Computed values

| Compound | Symmetry | Case | Functional | Result |
|---|---|---|---|---|
| KNbH3 | R-3m | ε_biaxial = -1%, strain plane (111) in the ordered-cell basis | DFT-PBE | unit-cell edge length a 5.578 angstrom; cell length c 6.934 angstrom |
| SbGaSe2Te | Cm | sheet, 2 layers | r2SCAN+D3(BJ) | electronic DOS in a window of about ±0.2 eV centered on the Fermi energy 0.099 states/eV per atom |
| MnFe5Se6 | P-3m1 | - | hybrid DFT (HSE06) | largest local spin magnetic moment μ_spin 4.114 Bohr magnetons |
| ordered Hf0.5Ti0.5Si | Pmn21 | - | DFT-PBEsol | formation energy -0.86 eV per atom |